DFT results

PET-OMat-S (machine-learned potential) run on KTlBa2Br6 (R3) finished: mean atomic volume = 44.5 Å³/atom
BLYP+D3(BJ) run on LiN3 (R-3m, No. 166) finished: mean atomic volume = 10.8 Å³/atom